Simulation summary

r2SCAN meta-GGA gives the Fe_Mg^× defect in Mg2FeO4 (Fddd, orthorhombic) (calculated in a cell of 28 atoms) a density of states N(E) averaged over approximately EF ± 0.4 eV of 0.247 states/eV per atom, a spin polarisation near the Fermi level of 73.96 %, a cell spin magnetic moment of 22 μB and a maximum site-projected spin moment of 3.740 μB.
DFT (PBEsol) gives Zr5Pb3Se (P63/mcm, hexagonal) a density of states N(E) averaged over approximately EF ± 0.4 eV of 0.520 states/eV per atom.
r2SCAN meta-GGA predicts that Zr2IrPtSi2 (Pmn21, orthorhombic) has a density of states N(E) averaged over approximately EF ± 0.4 eV of 0.461 states/eV per atom.
DFT-LDA predicts that ordered Sn0.125Ge0.5625Si0.3125 (Cm, monoclinic) has a density of states N(E) averaged over approximately EF ± 0.4 eV of 0.080 states/eV per atom.